triclinic Al2Si4O10(O2) [P-1] by r2SCAN+rVV10 -> G-modulus 40 GPa, Young's modulus 98 GPa
orthorhombic NaAuSn [Pnma] by r2SCAN -> G-modulus 19 GPa, Young's modulus 51 GPa
tetragonal Ag2CdGeTe4 [I-4] by r2SCAN+rVV10 -> G-modulus 14 GPa, Young's modulus 37 GPa
orthorhombic Bi3SiS6 [Cmc21] by r2SCAN+rVV10 -> G-modulus 7 GPa, Young's modulus 20 GPa
cubic Ce3Pd3Bi4 [I-43d] by r2SCAN+rVV10 -> G-modulus 28 GPa, Young's modulus 75 GPa
rhombohedral Ag8RhV7F48 [R-3] by r2SCAN -> G-modulus 8 GPa, Young's modulus 21 GPa
orthorhombic Y3AgN [Pnma] by r2SCAN -> G-modulus 44 GPa, Young's modulus 114 GPa
orthorhombic Sc3NiC4 [Immm] by r2SCAN -> G-modulus 132 GPa, Young's modulus 320 GPa
tetragonal AgUF6 [P42/mcm] by r2SCAN -> G-modulus 5 GPa, Young's modulus 15 GPa
tetragonal CuHg2AlSe4 [I-4] by r2SCAN -> G-modulus 21 GPa, Young's modulus 56 GPa
tetragonal Ti2AlSb3 [P-4m2] by r2SCAN -> G-modulus 72 GPa, Young's modulus 174 GPa
monoclinic Sc2Hf2N3 [C2/m] by r2SCAN+rVV10 -> G-modulus 134 GPa, Young's modulus 327 GPa
monoclinic Ca11Fe2N10 [Cm] by r2SCAN -> G-modulus 30 GPa, Young's modulus 78 GPa
rhombohedral Dy3Mn2Co7 [R-3m] by r2SCAN -> G-modulus 35 GPa, Young's modulus 96 GPa
Cd2Ge2Sb3P [C2] by r2SCAN+rVV10 -> G-modulus 26 GPa, Young's modulus 67 GPa
Ba3Al2Sn2 [Immm] by r2SCAN -> G-modulus 22 GPa, Young's modulus 54 GPa
tetragonal AgBiF4 [P4/mmm] by r2SCAN+rVV10 -> G-modulus 27 GPa, Young's modulus 74 GPa
Rb4AuO4 [I4/m] by r2SCAN -> G-modulus 8 GPa, Young's modulus 23 GPa
orthorhombic Ba4BiS2 [Cmcm] by r2SCAN+rVV10 -> G-modulus 17 GPa, Young's modulus 44 GPa
orthorhombic ZnMn11O16 [C222] by r2SCAN+U -> G-modulus 53 GPa, Young's modulus 141 GPa
CsCl-type ScCo by r2SCAN -> G-modulus 66 GPa, Young's modulus 163 GPa
Ga2TeSe2 [I41md] by r2SCAN+rVV10 -> G-modulus 20 GPa, Young's modulus 48 GPa
BaCu3Ga2 [Cmcm] by r2SCAN -> G-modulus 33 GPa, Young's modulus 86 GPa
triclinic K3Ge(OH)S3·H2O [P-1] by r2SCAN+rVV10 -> G-modulus 12 GPa, Young's modulus 30 GPa